- gas-phase reaction Si(CH3)3(NHSi(CH3)3) + cyclo[OSiH2OSiH2OSiH2] → Si(CH3)3(NHSiH2OSiH2OSiH2OSi(CH3)3), second reactant: a molecular model of a siloxane ring of three Si; surface modeled: silica: ωB97X-D3(BJ) singlet TS entropy relative to isolated reactants (T = 298 K, p = 1 bar) -227.7 J/(mol K), vibrational zero-point component of Δ‡H on the singlet PES referenced to the separated reactants 13.8 kJ mol⁻¹
- CH3NCH2 on Al/Sc-terminated Al3Sc(111): detailed balance with unit sticking on r²SCAN+rVV10//rev-vdW-DF2 (remark: the same calculation in rev-vdW-DF2 missed its lab check on binding energies) log10 k_des (s⁻¹) at 200 °C -5.3, log10 k_des (s⁻¹) at 300 °C -1.3, log10 k_des (s⁻¹) at 400 °C 1.4
- precomplex for the vapor-phase addition of HfCl4 to cyclic OSiH2OSiH2OSiH2OSiH2 forming Hf(OSiH2OSiH2OSiH2OSiH2Cl)Cl3, singlet; second reactant: a molecular model of a siloxane ring of four Si; surface modeled: silica: ωB97M-V//ωB97X-D3(BJ) (remark: not checked against measurements) ΔH_298 with respect to the isolated reactants -52.4 kJ mol⁻¹
- antipolar orthorhombic (Pbca) ZrO2 with Sc on 6.25% of the cation sites and Nb on 6.25% of the cation sites, stress-free, one quasi-random Zr28Sc2Nb2O64 cell: r²SCAN+rVV10 (remark: not checked against measurements) minimum pseudocubic lattice parameter 5.015 Å, median of the three pseudocubic lattice parameters 5.071 Å, pseudocubic long-axis length 5.246 Å